DFT results

| Compound | Symmetry | System | Functional | Remark | Result |
|---|---|---|---|---|---|
| H2 Pd1 Zr2 | No. 139 | at the r2SCAN equilibrium geometry | r2SCAN+SOC + Boltzmann transport with a constant relaxation time | the same calculation in r2SCAN missed its lab check on Hall coefficients for a constant mean free path | initial slope dρ_H/dB of the ordinary Hall resistivity for B ∥ a at 295 K (negative if electron-like) -0.906 ×10⁻¹⁰ m³/C; 295 K low-field ordinary Hall coefficient (B along c, electrons negative, holes positive) 0.451 ×10⁻¹⁰ m³/C; directionally averaged low-field Hall coefficient R_0 at T = 295 K -0.454 ×10⁻¹⁰ m³/C |
| Y2MgGe2 | P4/mbm | r2SCAN structure | r2SCAN + Boltzmann transport with a constant relaxation time | this method missed its lab check on Hall coefficients for a constant mean free path | initial slope dρ_H/dB of the ordinary Hall resistivity for B ∥ a at 295 K (negative if electron-like) -1.98 ×10⁻¹⁰ m³/C; 295 K low-field ordinary Hall coefficient (B along c, electrons negative, holes positive) 19.0 ×10⁻¹⁰ m³/C; directionally averaged low-field Hall coefficient R_0 at T = 295 K 5.03 ×10⁻¹⁰ m³/C |
| Al3 Pt2 | No. 164 | - | r2SCAN + Boltzmann transport with electron-phonon scattering | this method missed its lab check on Hall coefficients for a constant mean free path | initial slope dρ_H/dB of the ordinary Hall resistivity for B ∥ a at 295 K (negative if electron-like) 4.94 ×10⁻¹⁰ m³/C; 295 K low-field ordinary Hall coefficient (B along c, electrons negative, holes positive) 5.09 ×10⁻¹⁰ m³/C; directionally averaged low-field Hall coefficient R_0 at T = 295 K 4.99 ×10⁻¹⁰ m³/C; Hall mobility μ_H limited by electron-phonon scattering (T = 295 K, from orientationally averaged quantities) 84 cm2/V·s |
| titanium arsenide | No. 194 | at the r2SCAN equilibrium geometry | LAK + Boltzmann transport with a constant relaxation time | the same calculation in r2SCAN missed its lab check on Hall coefficients for a constant mean free path | initial slope dρ_H/dB of the ordinary Hall resistivity for B ∥ a at 295 K (negative if electron-like) -0.292 ×10⁻¹⁰ m³/C; 295 K low-field ordinary Hall coefficient (B along c, electrons negative, holes positive) -1.84 ×10⁻¹⁰ m³/C; directionally averaged low-field Hall coefficient R_0 at T = 295 K -0.807 ×10⁻¹⁰ m³/C |
| Ge1 I1 La1 | No. 164 | at the r2SCAN equilibrium geometry | LAK + Boltzmann transport with a constant mean free path | the same calculation in r2SCAN missed its lab check; without dispersion, so weakly bound layers or chains may lie too far apart; so anisotropic that a polycrystal's value can lie far from the mean; numerically unsure, as it hardly conducts in one direction | initial slope dρ_H/dB of the ordinary Hall resistivity for B ∥ a at 295 K (negative if electron-like) -28.2 ×10⁻¹⁰ m³/C; 295 K low-field ordinary Hall coefficient (B along c, electrons negative, holes positive) -15.7 ×10⁻¹⁰ m³/C; directionally averaged low-field Hall coefficient R_0 at T = 295 K -24.1 ×10⁻¹⁰ m³/C |
| Al1 Au2 Ti1 | No. 225 | at the r2SCAN equilibrium geometry | r2SCAN + Boltzmann transport with a constant mean free path | this method missed its lab check; the lattice has imaginary phonons at 295 K in one or more functionals | ordinary R_H (295 K, B → 0) -3.85 ×10⁻¹⁰ m³/C |
| SrPd2Sb2 | P4/nmm | r2SCAN structure | LAK + Boltzmann transport with a constant relaxation time | the same calculation in r2SCAN missed its lab check on Hall coefficients for a constant mean free path; so anisotropic that a polycrystal's value can lie far from the mean | initial slope dρ_H/dB of the ordinary Hall resistivity for B ∥ a at 295 K (negative if electron-like) 2.65 ×10⁻¹⁰ m³/C; 295 K low-field ordinary Hall coefficient (B along c, electrons negative, holes positive) -1.88 ×10⁻¹⁰ m³/C; directionally averaged low-field Hall coefficient R_0 at T = 295 K 1.14 ×10⁻¹⁰ m³/C |
| B1 Nb1 Ru1 | No. 51 | structure optimized with r2SCAN, axes chosen so that a > c > b | HSE06 + Boltzmann transport with a constant relaxation time | the same calculation in r2SCAN missed its lab check on Hall coefficients for a constant mean free path; a component's sign depends on the scattering that is assumed; so anisotropic that a polycrystal's value can lie far from the mean | initial slope dρ_H/dB of the ordinary Hall resistivity for B ∥ a at 295 K (negative if electron-like) 0.253 ×10⁻¹⁰ m³/C; low-field Hall coefficient R_0 for H ∥ b at T = 295 K -11.9 ×10⁻¹⁰ m³/C; 295 K low-field ordinary Hall coefficient (B along c, electrons negative, holes positive) -3.84 ×10⁻¹⁰ m³/C; directionally averaged low-field Hall coefficient R_0 at T = 295 K -5.16 ×10⁻¹⁰ m³/C |
| Hf2 Ni3 Si4 | No. 64 | r²SCAN geometry, a < c < b setting | PBEsol + Boltzmann transport with a constant mean free path | the same calculation in r2SCAN missed its lab check; a component's sign depends on the scattering that is assumed; so anisotropic that a polycrystal's value can lie far from the mean | initial slope dρ_H/dB of the ordinary Hall resistivity for B ∥ a at 295 K (negative if electron-like) 7.00 ×10⁻¹⁰ m³/C; low-field Hall coefficient R_0 for H ∥ b at T = 295 K 2.06 ×10⁻¹⁰ m³/C; 295 K low-field ordinary Hall coefficient (B along c, electrons negative, holes positive) -1.69 ×10⁻¹⁰ m³/C; directionally averaged low-field Hall coefficient R_0 at T = 295 K 2.46 ×10⁻¹⁰ m³/C |
| Al1 Hf2 | No. 140 | at the r2SCAN equilibrium geometry | r2SCAN + Boltzmann transport with a constant relaxation time | this method missed its lab check on Hall coefficients for a constant mean free path; so anisotropic that a polycrystal's value can lie far from the mean | initial slope dρ_H/dB of the ordinary Hall resistivity for B ∥ a at 295 K (negative if electron-like) 1.61 ×10⁻¹⁰ m³/C; 295 K low-field ordinary Hall coefficient (B along c, electrons negative, holes positive) 6.65 ×10⁻¹⁰ m³/C; directionally averaged low-field Hall coefficient R_0 at T = 295 K 3.29 ×10⁻¹⁰ m³/C |
| Bi2 Rh1 | No. 14 | relaxed using the r2SCAN functional, b the shortest axis and c the longest | HSE06 + Boltzmann transport with a constant relaxation time | the same calculation in r2SCAN missed its lab check on Hall coefficients for a constant mean free path; so anisotropic that a polycrystal's value can lie far from the mean | directionally averaged low-field Hall coefficient R_0 at T = 295 K 2.06 ×10⁻¹⁰ m³/C |
| La7Ni16 | I-42m | r2SCAN structure | HSE06 + Boltzmann transport with a constant mean free path | the same calculation in r2SCAN missed its lab check | initial slope dρ_H/dB of the ordinary Hall resistivity for B ∥ a at 295 K (negative if electron-like) 9.21 ×10⁻¹⁰ m³/C; 295 K low-field ordinary Hall coefficient (B along c, electrons negative, holes positive) 13.8 ×10⁻¹⁰ m³/C; directionally averaged low-field Hall coefficient R_0 at T = 295 K 10.7 ×10⁻¹⁰ m³/C |
| α-Ta2C | P-3m1 | - | r2SCAN + Boltzmann transport with electron-phonon scattering | this method missed its lab check on Hall coefficients for a constant mean free path | initial slope dρ_H/dB of the ordinary Hall resistivity for B ∥ a at 295 K (negative if electron-like) -23.6 ×10⁻¹⁰ m³/C; 295 K low-field ordinary Hall coefficient (B along c, electrons negative, holes positive) -16.9 ×10⁻¹⁰ m³/C; directionally averaged low-field Hall coefficient R_0 at T = 295 K -21.3 ×10⁻¹⁰ m³/C; Hall mobility μ_H limited by electron-phonon scattering (T = 295 K, from orientationally averaged quantities) 160 cm2/V·s |
| LaGa6 | P4/nbm | r2SCAN structure | r2SCAN + Boltzmann transport with a constant mean free path | this method missed its lab check; so anisotropic that a polycrystal's value can lie far from the mean | initial slope dρ_H/dB of the ordinary Hall resistivity for B ∥ a at 295 K (negative if electron-like) -11.3 ×10⁻¹⁰ m³/C; 295 K low-field ordinary Hall coefficient (B along c, electrons negative, holes positive) -5.09 ×10⁻¹⁰ m³/C; directionally averaged low-field Hall coefficient R_0 at T = 295 K -9.21 ×10⁻¹⁰ m³/C |
| cubic rhenium trioxide | - | - | r2SCAN + Boltzmann transport with electron-phonon scattering | this method missed its lab check on Hall coefficients for a constant mean free path | ordinary R_H (295 K, B → 0) -2.75 ×10⁻¹⁰ m³/C; Hall mobility limited by electron-phonon scattering at T = 295 K 49 cm2/V·s |
| SnMo6S8 | R-3 | r2SCAN structure | r2SCAN + Boltzmann transport with a constant relaxation time | this method missed its lab check on Hall coefficients for a constant mean free path; the mean Hall coefficient's sign depends on the scattering that is assumed | initial slope dρ_H/dB of the ordinary Hall resistivity for B ∥ a at 295 K (negative if electron-like) -4.82 ×10⁻¹⁰ m³/C; 295 K low-field ordinary Hall coefficient (B along c, electrons negative, holes positive) -1.13 ×10⁻¹⁰ m³/C; directionally averaged low-field Hall coefficient R_0 at T = 295 K -3.59 ×10⁻¹⁰ m³/C |